We ran Boltzmann equation in PET-MAD, on a structure that the potential relaxed and DFT didn't on K2AgSbS4 [Pnn2, orthorhombic] (temperature: 300) and found that its average phonon linewidth as a percentage of frequency at 300 K from a BTE calculation with a machine learning potential (MLP) is 8.85 %.
We ran Boltzmann equation in PET-MAD, on a structure that the potential relaxed and DFT didn't on hexagonal zirconium monoxide (temperature: 300) and found that its average phonon linewidth as a percentage of frequency at 300 K from a BTE calculation with a machine learning potential (MLP) is 0.45 %, its proportion of lattice thermal conductivity due to interband phonon tunnelling at 300 K (Boltzmann transport, machine-learned interatomic potential) is 0.55 %, its fraction of the scattering of heat-carrying phonons arising from four-phonon (4ph) processes at 300 K in a Boltzmann transport calculation with a machine learning interatomic potential (MLIP) is 3.4 % and its MFP below which phonons contribute 50% of κ_lat at 300 K (ML potential, BTE) is 75.4 nm.